Calculated properties

## bare α-quartz SiO2(0001), closed by siloxane bridges, etch step (*O)3SiF + HF(g) + H2O(g) → (*O)2SiF2 + *OH + H2O(g) (HF breaking the Si-O back bond, with H2O as the proton's relay; once the site has reacted with 1 HF), 1.44 nm² cell
HSE06-D3(BJ)//r2SCAN+rVV10 with a CCSD(T) cluster correction results
remark: not checked against measurements
combined adsorption energy E_ads of both molecules in the pre-reaction complex (negative if favourable): -0.71 eV
reaction energy ΔEr (free reactants → free products): 0.28 eV
final-state energy relative to the separated reactants (products still adsorbed): -0.16 eV